Relaxed structures from a DFT study of these cases:
- MoCl5 adsorbed on a full inhibitor layer of 2,2,6,6-tetramethyl-3,5-heptanedione (enol) (bound by Hthd + OH* → C11H19O2* + H2O; 1.8 per nm²) on amorphous Al2O3 with 7.2 OH per nm²
- the reaction O-H* + MoCl5 → O-MoCl4* + HCl at a full inhibitor layer of 2,2,6,6-tetramethyl-3,5-heptanedione (enol) (bound by Hthd + OH* → C11H19O2* + H2O; 1.8 per nm²) on amorphous Al2O3 with 7.2 OH per nm²
- MoCl5 adsorbed on a full inhibitor layer of 2,2,6,6-tetramethyl-3,5-heptanedione (enol) (bound by Hthd + OH* → C11H19O2* + H2O; 1.8 per nm²), less one molecule per cell, on amorphous Al2O3 with 7.2 OH per nm²
- the reaction O-H* + MoCl5 → O-MoCl4* + HCl at a full inhibitor layer of 2,2,6,6-tetramethyl-3,5-heptanedione (enol) (bound by Hthd + OH* → C11H19O2* + H2O; 1.8 per nm²), less one molecule per cell, on amorphous Al2O3 with 7.2 OH per nm²
- the reaction [C11H19O2]* + MoCl5 → Cl* + [C11H19O2]MoCl4* at a full inhibitor layer of 2,2,6,6-tetramethyl-3,5-heptanedione (enol) (bound by Hthd + OH* → C11H19O2* + H2O; 1.8 per nm²), less one molecule per cell, on amorphous Al2O3 with 7.2 OH per nm²

They can include metastable forms and reference structures, such as a clean host or a free molecule. Learned potentials proposed many of the starting structures, and made any amorphous part.

A slab (Al36C22H50O63), relaxed in r2SCAN+rVV10 with the first 52 atoms held:
171
Lattice="10.3634 0 0 -0.0736 10.699 0 0 0 30" pbc="T T F"
H 0.559 4.656 6
H 9.607 0.713 6.199
H 5.632 10.403 6.731
O 0.467 5.129 6.829
O 9.748 10.666 6.761
H 9.216 6.821 7.071
O 5.081 10.394 7.52
H 5.85 3.325 7.611
H 1.074 0.032 7.696
O 8.667 6.339 7.703
O 9.895 2.857 7.856
O 7.309 9.059 7.923
O 7.394 1.112 8.008
O 5.21 2.731 8.013
O 2.407 3.369 8.13
Al 9.449 4.684 8.081
Al 1.776 5.05 8.104
O 2.843 6.349 8.106
Al 8.641 10.293 8.097
O 1.708 0.529 8.281
Al 1.059 2.227 8.485
Al 5.694 1.061 8.626
O 7.882 4.029 8.639
O 9.609 8.793 8.656
Al 8.473 2.212 8.85
Al 5.698 9.097 8.78
Al 8.071 7.672 8.858
O 3.776 9.044 9.201
Al 3.864 3.176 9.336
O 0.419 4.942 9.326
O 9.387 0.712 9.424
Al 3.141 7.388 9.432
O 4.031 1.361 9.509
O 6.329 7.542 9.528
Al 2.936 10.63 9.5
O 5.972 10.427 9.972
Al 6.879 4.149 10.114
O 0.801 2.328 10.245
O 5.134 4.168 10.174
Al 10.305 8.272 10.16
O 1.593 7.613 10.329
O 9.011 7.104 10.36
O 7.605 2.534 10.503
O 2.728 4.054 10.619
Al 0.226 0.58 10.739
O 4.096 6.629 10.674
Al 0.954 4.024 10.781
O 1.936 10.629 10.955
O 7.274 5.504 11.122
Al 5.875 6.843 11.183
O 9.971 9.604 11.252
Al 4.009 4.947 11.604
Al 5.901 10.112 11.636
Al 8.885 5.931 11.694
O 10.059 4.583 11.929
Al 8.013 1.823 12.088
Al 1.993 7.281 12.092
O 9.728 1.306 12.21
O 6.4 8.438 12.172
O 4.405 10.501 12.502
O 6.893 0.546 12.582
O 2.493 5.666 12.578
O 5.234 5.975 12.627
O 4.535 3.558 12.745
O 0.28 7.454 12.692
Al 2.56 10.411 12.7
Al 10.109 9.152 12.9
O 7.615 3.142 13.144
O 2.723 8.552 13.088
O 2.375 1.405 13.352
O 8.65 5.95 13.513
O 0.863 10.267 13.562
Al 0.381 1.256 13.724
Al 3.531 2.594 13.834
Al 6.019 3.344 13.764
Al 9.739 4.372 13.798
Al 7.08 8.488 13.845
Al 5.38 0.237 14.019
O 8.828 8.7 13.998
O 0.464 2.997 14.06
Al 2.31 5.37 14.324
Al 5.148 6.141 14.333
O 5.105 1.908 14.494
H 1.312 3.274 14.532
Al 9.998 7.051 14.476
O 0.595 5.544 14.557
O 2.758 3.788 14.822
O 6.53 7.129 14.778
O 6.623 9.956 14.763
O 6.07 4.712 14.92
O 3.515 6.615 14.889
O 3.885 9.98 14.925
O 9.396 1.086 14.973
Al 2.853 8.349 14.959
Al 7.675 5.611 15.079
O 0.996 8.096 15.224
O 8.704 4.107 15.292
Al 8.135 10.586 15.531
O 8.88 6.725 15.941
H 3.864 10.204 15.867
H 0.686 8.613 15.979
Al 8.92 2.573 16.155
H 8.602 7.579 16.334
O 7.53 1.339 16.392
H 2.444 1.737 16.393
O 8.722 9.382 16.657
H 5.556 8.313 16.811
O 3.088 8.549 16.752
O 0.207 2.469 16.93
H 6.855 1.463 17.061
H 2.485 4.145 17.204
H 5.057 6.695 17.329
C 2.674 1.426 17.411
H 3.76 1.434 17.537
H 2.313 0.406 17.57
H 8.754 9.595 17.591
C 5.412 7.671 17.678
O 8.223 3.28 17.773
H 0.978 8.322 18.046
C 3.055 8.425 18.05
C 0.56 2.528 18.163
C 2.643 3.802 18.227
H 6.385 7.527 18.155
H 5.038 10.306 18.195
C 2.052 2.391 18.427
H 3.72 3.769 18.413
C 4.442 8.273 18.7
C 1.839 8.435 18.699
H 9.42 8.028 18.774
H 2.197 4.516 18.923
H 6.58 4.842 18.882
H 6.073 2.419 18.982
C 8.692 3.146 18.951
C 4.958 9.67 19.083
C 10.018 2.774 19.198
H 5.959 9.575 19.518
H 9.359 9.627 19.57
H 0.374 6.184 19.717
H 4.072 6.363 19.664
C 9.378 8.543 19.735
C 2.363 1.905 19.844
H 4.298 10.144 19.809
H 3.442 1.762 19.936
C 6.601 2.317 19.934
C 7.053 4.776 19.862
H 7.798 5.572 19.937
C 4.443 7.358 19.928
H 7.024 1.311 20.001
H 1.89 0.947 20.068
C 7.69 3.397 20.071
C 1.55 8.661 20.095
H 0.008 2.736 20.213
H 8.434 8.265 20.214
H 5.472 7.249 20.279
H 2.069 2.634 20.601
H 6.29 4.948 20.624
C 0.19 8.158 20.638
H 5.869 2.429 20.736
C 0.282 6.626 20.712
H 3.851 7.759 20.744
O 2.323 9.219 20.874
H 9.746 6.227 21.188
H 1.145 6.317 21.308
C 8.306 3.309 21.465
H 9.107 4.037 21.599
H 8.707 2.313 21.667
C -0.043 8.73 22.033
H 10.272 9.82 22.005
H 7.539 3.515 22.213
H 9.377 8.35 22.435
H 0.765 8.458 22.71

A slab (Al36C22Cl4H49MoO63, net moment 1 μB), relaxed in r2SCAN+rVV10 with the first 52 atoms held:
175
Lattice="10.3634 0 0 -0.0736 10.699 0 0 0 32.5" pbc="T T F"
H 0.559 4.656 6
H 9.607 0.713 6.199
H 5.632 10.403 6.731
O 0.467 5.129 6.829
O 9.748 10.666 6.761
H 9.216 6.821 7.071
O 5.081 10.394 7.52
H 5.85 3.325 7.611
H 1.074 0.032 7.696
O 8.667 6.339 7.703
O 9.895 2.857 7.856
O 7.309 9.059 7.923
O 7.394 1.112 8.008
O 5.21 2.731 8.013
O 2.407 3.369 8.13
Al 9.449 4.684 8.081
Al 1.776 5.05 8.104
O 2.843 6.349 8.106
Al 8.641 10.293 8.097
O 1.708 0.529 8.281
Al 1.059 2.227 8.485
Al 5.694 1.061 8.626
O 7.882 4.029 8.639
O 9.609 8.793 8.656
Al 8.473 2.212 8.85
Al 5.698 9.097 8.78
Al 8.071 7.672 8.858
O 3.776 9.044 9.201
Al 3.864 3.176 9.336
O 0.419 4.942 9.326
O 9.387 0.712 9.424
Al 3.141 7.388 9.432
O 4.031 1.361 9.509
O 6.329 7.542 9.528
Al 2.936 10.63 9.5
O 5.972 10.427 9.972
Al 6.879 4.149 10.114
O 0.801 2.328 10.245
O 5.134 4.168 10.174
Al 10.305 8.272 10.16
O 1.593 7.613 10.329
O 9.011 7.104 10.36
O 7.605 2.534 10.503
O 2.728 4.054 10.619
Al 0.226 0.58 10.739
O 4.096 6.629 10.674
Al 0.954 4.024 10.781
O 1.936 10.629 10.955
O 7.274 5.504 11.122
Al 5.875 6.843 11.183
O 9.971 9.604 11.252
Al 4.009 4.947 11.604
Al 8.867 5.948 11.7
Al 5.954 10.173 11.687
O 10.027 4.592 11.9
Al 8.116 1.861 12.047
Al 1.949 7.28 12.101
O 6.377 8.426 12.147
O 9.802 1.318 12.193
O 2.461 5.658 12.548
O 4.386 10.457 12.548
O 7.089 0.551 12.56
O 5.212 5.981 12.623
O 0.191 7.491 12.732
Al 2.507 10.355 12.677
O 4.66 3.504 12.772
Al 9.999 9.198 12.922
O 7.818 3.215 13.132
O 2.696 8.504 13.128
O 2.357 1.379 13.318
O 8.609 5.985 13.545
O 0.853 10.226 13.541
Al 0.453 1.239 13.697
Al 9.575 4.254 13.72
Al 3.518 2.603 13.76
Al 6.942 8.421 13.841
Al 6.181 3.071 13.938
O 0.423 2.977 14.031
O 8.619 9.025 14.002
Al 4.98 0.084 14.208
Al 2.282 5.317 14.279
Al 5.142 5.994 14.326
Al 10.034 6.918 14.445
O 4.894 1.78 14.545
H 1.235 3.289 14.525
O 0.568 5.44 14.462
O 6.311 9.866 14.662
O 2.746 3.76 14.785
O 6.503 7.037 14.814
O 9.461 1.031 14.909
O 6.086 4.591 14.912
O 3.498 6.552 14.877
Al 2.756 8.234 15.027
Al 7.947 10.682 14.998
O 3.56 9.916 15.096
Al 7.638 5.555 15.164
O 0.919 8.056 15.203
O 7.202 1.831 15.293
O 8.747 4.124 15.366
H 6.597 1.784 16.045
Al 8.907 2.453 15.973
O 8.968 6.703 15.969
H 3.358 10.285 15.969
H 0.763 8.274 16.132
H 2.375 1.384 16.448
H 5.203 8.368 16.42
O 8.061 10.269 16.692
O 0.132 2.524 16.903
O 2.707 8.353 16.94
H 3.842 6.062 16.968
H 7.314 9.77 17.025
H 2.493 3.637 17.247
H 1.795 0.016 17.436
C 2.385 0.935 17.445
Cl 1.037 5.898 17.399
H 6.488 7.88 17.5
C 5.506 8.349 17.46
O 7.976 2.389 17.576
H 3.412 0.681 17.73
Cl 7.309 5.326 17.737
H 5.594 9.385 17.811
Mo 9.3 6.449 17.858
C 4.189 6.179 17.99
C 0.367 2.143 18.107
H 5.048 5.529 18.146
C 3.165 8.341 18.183
H 5.735 1.288 18.348
C 2.585 3.272 18.269
C 4.51 7.639 18.367
C 1.831 1.956 18.454
H 3.642 3.11 18.48
Cl 9.104 8.5 18.543
C 8.372 2.028 18.733
H 3.41 5.822 18.666
H 5.79 2.992 18.821
C 9.725 1.879 19.037
H 2.21 4.021 18.967
H 1.321 8.912 18.987
C 5.915 1.97 19.184
C 2.371 8.764 19.218
H 7.235 10.318 19.421
H 5.972 6.873 19.711
C 7.3 1.761 19.781
C 5.123 7.558 19.766
C 2.026 1.486 19.888
H 5.163 1.768 19.947
Cl 9.618 5.4 19.902
H 9.993 1.577 20.035
H 1.49 0.559 20.087
H 3.078 1.29 20.08
H 5.471 8.519 20.131
C 7.413 0.306 20.262
H 4.422 7.149 20.494
C 2.806 9.204 20.541
H 1.681 2.247 20.593
H 7.365 3.751 20.669
O 3.861 9.808 20.712
H 8.367 0.11 20.754
H 0.22 7.984 20.779
H 6.606 0.095 20.967
C 7.485 2.711 20.974
H 0.063 9.743 20.961
H 8.47 2.604 21.429
C 0.429 8.829 21.436
H 2.233 6.766 21.558
H 6.731 2.481 21.731
C 1.916 8.917 21.769
C 2.372 7.55 22.307
H 10.218 8.68 22.354
H 1.886 0.267 22.493
H 3.424 7.578 22.597
C 2.149 9.985 22.837
H 3.206 10.063 23.084
H 1.78 7.287 23.187
H 1.591 9.731 23.742

A slab (Al36C22H50O63), relaxed in r2SCAN+rVV10 with the first 52 atoms held:
171
Lattice="10.3634 0 0 -0.0736 10.699 0 0 0 30" pbc="T T F"
H 0.559 4.656 6
H 9.607 0.713 6.199
H 5.632 10.403 6.731
O 0.467 5.129 6.829
O 9.748 10.666 6.761
H 9.216 6.821 7.071
O 5.081 10.394 7.52
H 5.85 3.325 7.611
H 1.074 0.032 7.696
O 8.667 6.339 7.703
O 9.895 2.857 7.856
O 7.309 9.059 7.923
O 7.394 1.112 8.008
O 5.21 2.731 8.013
O 2.407 3.369 8.13
Al 9.449 4.684 8.081
Al 1.776 5.05 8.104
O 2.843 6.349 8.106
Al 8.641 10.293 8.097
O 1.708 0.529 8.281
Al 1.059 2.227 8.485
Al 5.694 1.061 8.626
O 7.882 4.029 8.639
O 9.609 8.793 8.656
Al 8.473 2.212 8.85
Al 5.698 9.097 8.78
Al 8.071 7.672 8.858
O 3.776 9.044 9.201
Al 3.864 3.176 9.336
O 0.419 4.942 9.326
O 9.387 0.712 9.424
Al 3.141 7.388 9.432
O 4.031 1.361 9.509
O 6.329 7.542 9.528
Al 2.936 10.63 9.5
O 5.972 10.427 9.972
Al 6.879 4.149 10.114
O 0.801 2.328 10.245
O 5.134 4.168 10.174
Al 10.305 8.272 10.16
O 1.593 7.613 10.329
O 9.011 7.104 10.36
O 7.605 2.534 10.503
O 2.728 4.054 10.619
Al 0.226 0.58 10.739
O 4.096 6.629 10.674
Al 0.954 4.024 10.781
O 1.936 10.629 10.955
O 7.274 5.504 11.122
Al 5.875 6.843 11.183
O 9.971 9.604 11.252
Al 4.009 4.947 11.604
Al 5.894 10.115 11.635
Al 8.886 5.929 11.696
O 10.064 4.581 11.933
Al 8.01 1.825 12.09
Al 2.003 7.281 12.092
O 9.722 1.298 12.223
O 6.392 8.442 12.163
O 4.393 10.506 12.495
O 6.877 0.56 12.578
O 2.497 5.665 12.584
O 5.236 5.966 12.618
O 4.538 3.558 12.748
O 0.302 7.458 12.709
Al 2.551 10.407 12.705
Al 10.106 9.148 12.897
O 2.739 8.547 13.086
O 7.622 3.136 13.163
O 2.357 1.409 13.352
O 8.656 5.941 13.512
O 0.863 10.255 13.564
Al 0.37 1.238 13.742
Al 3.514 2.601 13.822
Al 6.019 3.332 13.778
Al 9.733 4.379 13.805
Al 7.085 8.497 13.832
Al 5.35 0.242 14.009
O 8.829 8.672 13.972
O 0.433 2.982 14.089
Al 2.306 5.378 14.33
Al 5.153 6.128 14.32
O 5.075 1.906 14.5
H 1.286 3.268 14.544
Al 10.025 7.073 14.5
O 0.59 5.538 14.569
O 6.532 7.126 14.744
O 6.579 9.953 14.738
O 2.745 3.79 14.82
O 6.075 4.709 14.925
O 3.532 6.61 14.895
O 3.82 9.997 14.924
O 9.401 1.052 15.023
Al 2.858 8.342 14.956
Al 7.682 5.626 15.069
O 8.71 4.13 15.321
O 1.056 8.068 15.269
Al 8.042 10.631 15.558
H 3.753 10.297 15.841
O 8.866 6.761 15.942
Al 8.93 2.576 16.134
O 7.415 1.477 16.226
H 0.873 8.337 16.21
H 2.426 1.627 16.284
H 8.53 7.618 16.29
H 5.55 7.403 16.669
O 8.372 9.418 16.733
O 3.163 8.505 16.809
H 6.716 1.632 16.86
O 0.242 2.482 16.9
H 2.615 3.989 17.147
H 9.223 9.356 17.199
C 2.637 1.258 17.286
H 5.374 9.775 17.259
H 2.18 0.27 17.404
H 3.721 1.163 17.401
C 5.507 7.079 17.703
O 0.422 8.781 17.727
O 8.266 3.167 17.826
H 5.012 6.105 17.759
C 3.321 8.211 18.049
C 0.619 2.452 18.122
H 6.535 6.972 18.057
C 2.785 3.611 18.155
C 2.112 2.237 18.341
H 3.865 3.504 18.298
C 5.411 9.504 18.316
C 4.771 8.123 18.541
H 6.464 9.482 18.599
C 0.918 8.333 18.785
H 2.41 4.334 18.885
H 8.516 7.982 18.869
H 4.895 10.266 18.907
C 8.768 3.014 18.986
H 6.524 4.513 18.961
C 2.293 8.042 18.96
H 6.258 2.028 19.13
C 10.104 2.654 19.191
H 10.036 6.012 19.407
H 8.898 9.59 19.466
C 2.437 1.693 19.733
C 8.943 8.527 19.711
H 3.514 1.516 19.798
H 1.931 0.744 19.92
C 7.015 4.508 19.934
H 7.677 5.375 19.985
H 2.581 7.743 19.952
C 4.909 7.755 20.019
C 0.006 8.083 20.004
C 6.807 2.019 20.074
C 7.789 3.203 20.143
H 7.326 1.061 20.162
H 0.114 2.57 20.196
H 4.474 6.776 20.233
C 0.012 6.571 20.284
H 5.971 7.706 20.267
H 2.176 2.397 20.525
H 1.006 6.208 20.55
H 8.321 8.351 20.593
H 6.253 4.615 20.709
H 4.446 8.497 20.673
H 6.082 2.094 20.887
H 9.699 6.354 21.115
H 0.525 9.92 21.052
C 0.513 8.843 21.237
C 8.468 3.212 21.511
H 1.516 8.538 21.537
H 9.227 3.994 21.576
H 8.94 2.253 21.736
H 10.205 8.656 22.079
H 7.721 3.402 22.284

A slab (Al36C22Cl5H50MoO63, net moment 1 μB), relaxed in r2SCAN+rVV10 with the first 52 atoms held:
177
Lattice="10.3634 0 0 -0.0736 10.699 0 0 0 32.5" pbc="T T F"
H 0.559 4.656 6
H 9.607 0.713 6.199
H 5.632 10.403 6.731
O 0.467 5.129 6.829
O 9.748 10.666 6.761
H 9.216 6.821 7.071
O 5.081 10.394 7.52
H 5.85 3.325 7.611
H 1.074 0.032 7.696
O 8.667 6.339 7.703
O 9.895 2.857 7.856
O 7.309 9.059 7.923
O 7.394 1.112 8.008
O 5.21 2.731 8.013
O 2.407 3.369 8.13
Al 9.449 4.684 8.081
Al 1.776 5.05 8.104
O 2.843 6.349 8.106
Al 8.641 10.293 8.097
O 1.708 0.529 8.281
Al 1.059 2.227 8.485
Al 5.694 1.061 8.626
O 7.882 4.029 8.639
O 9.609 8.793 8.656
Al 8.473 2.212 8.85
Al 5.698 9.097 8.78
Al 8.071 7.672 8.858
O 3.776 9.044 9.201
Al 3.864 3.176 9.336
O 0.419 4.942 9.326
O 9.387 0.712 9.424
Al 3.141 7.388 9.432
O 4.031 1.361 9.509
O 6.329 7.542 9.528
Al 2.936 10.63 9.5
O 5.972 10.427 9.972
Al 6.879 4.149 10.114
O 0.801 2.328 10.245
O 5.134 4.168 10.174
Al 10.305 8.272 10.16
O 1.593 7.613 10.329
O 9.011 7.104 10.36
O 7.605 2.534 10.503
O 2.728 4.054 10.619
Al 0.226 0.58 10.739
O 4.096 6.629 10.674
Al 0.954 4.024 10.781
O 1.936 10.629 10.955
O 7.274 5.504 11.122
Al 5.875 6.843 11.183
O 9.971 9.604 11.252
Al 4.009 4.947 11.604
Al 5.895 10.103 11.632
Al 8.886 5.937 11.715
O 10.068 4.558 11.961
Al 8.007 1.811 12.087
Al 1.994 7.274 12.087
O 9.736 1.324 12.214
O 6.386 8.431 12.167
O 4.388 10.514 12.47
O 6.884 0.541 12.574
O 2.49 5.661 12.583
O 5.227 5.976 12.622
O 4.525 3.563 12.746
O 0.28 7.442 12.685
Al 2.554 10.394 12.698
Al 10.1 9.14 12.897
O 2.734 8.535 13.07
O 7.626 3.078 13.218
O 2.293 1.445 13.288
O 8.635 5.938 13.528
O 0.877 10.239 13.547
Al 0.401 1.223 13.703
Al 3.482 2.599 13.792
Al 6 3.323 13.788
Al 9.716 4.405 13.824
Al 7.074 8.471 13.841
Al 5.333 0.235 13.999
O 8.814 8.673 13.963
O 0.314 2.927 14.345
Al 2.296 5.387 14.332
Al 5.144 6.132 14.329
O 5.027 1.896 14.471
Al 10.003 7.07 14.486
H 1.262 3.266 14.637
O 0.58 5.533 14.56
O 6.546 9.929 14.737
O 2.643 3.756 14.772
O 6.518 7.12 14.782
O 6.049 4.701 14.906
O 3.516 6.613 14.907
O 3.756 10.042 14.854
O 9.403 0.93 14.954
Al 2.823 8.352 14.951
Al 7.64 5.636 15.18
O 1.027 8.059 15.238
O 8.686 4.156 15.339
Al 7.991 10.608 15.574
Al 8.914 2.487 15.77
H 3.654 10.344 15.767
O 8.894 6.781 15.924
O 7.387 1.541 16.062
H 1.087 1.415 16.204
H 0.856 8.239 16.211
H 8.589 7.603 16.359
H 5.586 8.442 16.506
H 6.684 1.811 16.68
O 3.032 8.634 16.768
O 8.374 9.483 16.801
H 2.696 1.315 16.923
H 0.995 3.977 16.937
C 1.626 1.213 17.126
H 9.232 9.357 17.238
H 4.878 10.637 17.16
H 1.415 0.184 17.426
O 9.362 2.502 17.521
H 2.655 3.689 17.483
H 5.361 7.001 17.5
C 5.641 8.053 17.518
O 0.359 8.484 17.722
Cl 5.238 2.729 17.809
C 1.606 3.655 17.78
H 6.677 8.144 17.838
Cl 7.353 5.25 17.959
C 3.293 8.592 18.031
C 1.267 2.217 18.23
C 5.025 10.346 18.203
C 4.736 8.861 18.436
H 6.073 10.551 18.44
C 10.137 2.246 18.485
H 1.452 4.354 18.602
H 4.475 0.28 18.833
C 0.939 8.272 18.817
H 9.995 5.969 19.038
H 8.536 7.987 18.995
C 2.338 8.36 19.002
Cl 4.229 5.425 19.131
H 3.146 1.975 19.203
C 2.095 1.88 19.463
Mo 6.039 4.11 19.56
H 9.04 9.501 19.745
H 1.93 0.852 19.802
C 9.67 2.004 19.803
O 7.473 2.861 19.895
C 9.032 8.413 19.866
C 5.044 8.598 19.914
C 0.037 6.323 19.988
C 0.083 7.861 20.021
H 2.702 8.261 20.009
H 1.038 5.908 20.132
H 6.113 8.743 20.07
H 4.805 7.584 20.227
H 1.913 2.571 20.287
H 0.052 1.569 20.443
C 8.45 2.182 20.424
H 4.516 9.301 20.564
H 8.44 8.159 20.747
H 9.753 5.957 20.789
H 7.319 10.431 21.001
H 6.171 0.999 21.21
Cl 4.717 3.044 21.186
Cl 6.855 5.586 21.156
C 0.68 8.308 21.361
H 0.94 9.369 21.36
C 7.066 0.554 21.639
H 1.577 7.744 21.619
H 9.735 0.033 21.732
C 8.199 1.584 21.809
H -0.049 8.136 22.157
C 9.419 0.856 22.371
H 10.264 1.529 22.537
H 6.883 3.188 22.522
H 6.812 0.144 22.618
C 7.805 2.688 22.799
H 8.596 3.436 22.883
H 9.144 0.431 23.338
H 7.663 2.232 23.781

A slab (Al36C11Cl5H32MoO62, net moment 1 μB), relaxed in r2SCAN+rVV10 with the first 52 atoms held:
147
Lattice="10.3634 0 0 -0.0736 10.699 0 0 0 27.5" pbc="T T F"
H 0.559 4.656 6
H 9.607 0.713 6.199
H 5.632 10.403 6.731
O 0.467 5.129 6.829
O 9.748 10.666 6.761
H 9.216 6.821 7.071
O 5.081 10.394 7.52
H 5.85 3.325 7.611
H 1.074 0.032 7.696
O 8.667 6.339 7.703
O 9.895 2.857 7.856
O 7.309 9.059 7.923
O 7.394 1.112 8.008
O 5.21 2.731 8.013
O 2.407 3.369 8.13
Al 9.449 4.684 8.081
Al 1.776 5.05 8.104
O 2.843 6.349 8.106
Al 8.641 10.293 8.097
O 1.708 0.529 8.281
Al 1.059 2.227 8.485
Al 5.694 1.061 8.626
O 7.882 4.029 8.639
O 9.609 8.793 8.656
Al 8.473 2.212 8.85
Al 5.698 9.097 8.78
Al 8.071 7.672 8.858
O 3.776 9.044 9.201
Al 3.864 3.176 9.336
O 0.419 4.942 9.326
O 9.387 0.712 9.424
Al 3.141 7.388 9.432
O 4.031 1.361 9.509
O 6.329 7.542 9.528
Al 2.936 10.63 9.5
O 5.972 10.427 9.972
Al 6.879 4.149 10.114
O 0.801 2.328 10.245
O 5.134 4.168 10.174
Al 10.305 8.272 10.16
O 1.593 7.613 10.329
O 9.011 7.104 10.36
O 7.605 2.534 10.503
O 2.728 4.054 10.619
Al 0.226 0.58 10.739
O 4.096 6.629 10.674
Al 0.954 4.024 10.781
O 1.936 10.629 10.955
O 7.274 5.504 11.122
Al 5.875 6.843 11.183
O 9.971 9.604 11.252
Al 4.009 4.947 11.604
Al 5.891 10.108 11.64
Al 8.886 5.93 11.694
O 10.055 4.577 11.922
Al 8.014 1.815 12.086
Al 2 7.279 12.079
O 9.722 1.287 12.237
O 6.397 8.441 12.191
O 4.403 10.498 12.531
O 6.88 0.551 12.577
O 2.509 5.674 12.577
O 5.233 5.978 12.623
O 4.547 3.546 12.737
O 0.297 7.445 12.675
Al 2.552 10.424 12.689
Al 10.112 9.14 12.894
O 7.637 3.137 13.146
O 2.722 8.563 13.069
O 2.393 1.382 13.39
O 8.643 5.939 13.506
O 0.851 10.261 13.57
Al 0.353 1.241 13.78
Al 3.55 2.579 13.838
Al 6.033 3.337 13.755
Al 9.72 4.348 13.791
Al 7.099 8.497 13.869
Al 5.418 0.226 14.032
O 0.47 2.988 14.046
O 8.849 8.632 13.97
Al 2.312 5.366 14.313
Al 5.162 6.143 14.325
O 5.125 1.897 14.496
H 1.323 3.27 14.502
O 0.593 5.529 14.528
Al 9.995 7.039 14.451
O 2.771 3.79 14.798
O 6.52 7.144 14.809
O 6.691 9.986 14.777
O 6.078 4.714 14.895
O 3.528 6.622 14.897
Al 2.859 8.348 14.9
O 3.996 9.829 14.997
O 9.421 1.123 15.108
Al 7.679 5.622 15.087
O 1.032 8.064 15.214
O 8.702 4.119 15.29
Al 8.134 10.622 15.657
O 8.902 6.726 15.929
H 4.138 10.039 15.939
H 0.727 8.532 16.004
Al 8.826 2.64 16.263
H 8.643 7.586 16.334
O 7.518 1.348 16.504
H 1.646 5.308 16.694
O 8.635 9.327 16.704
Cl 1.545 0.005 16.932
H 2.552 2.782 16.866
O 3.023 8.309 16.895
H 6.797 1.46 17.127
H 3.42 7.463 17.148
O 0.015 2.822 17.222
H 5.897 4.968 17.458
H 6.803 6.511 17.531
H 9.155 9.497 17.494
O 7.838 3.471 17.658
C 2.032 5.342 17.712
H 3.119 5.475 17.685
C 2.658 2.939 17.935
Cl 4.657 10.585 18.038
H 3.69 3.243 18.132
C 0.26 3.732 18.105
C 6.28 5.748 18.118
H 1.568 6.191 18.211
C 1.719 4.023 18.441
H 2.48 2.004 18.458
C 8.277 4.343 18.48
Mo 2.61 9.465 18.521
H 5.44 6.248 18.601
C 9.64 4.515 18.713
Cl 0.558 8.424 18.955
C 7.205 5.156 19.192
H 9.957 5.279 19.402
H 5.957 3.388 19.467
H 8.366 6.978 19.452
Cl 3.652 7.767 19.7
C 1.938 4.203 19.949
C 7.768 6.286 20.049
C 6.397 4.185 20.069
H 3.001 4.378 20.13
Cl 2.448 0.145 20.295
H 1.395 5.054 20.359
H 1.646 3.304 20.497
H 6.942 6.851 20.485
H 5.593 4.731 20.567
H 7.028 3.732 20.837
H 8.384 5.91 20.868
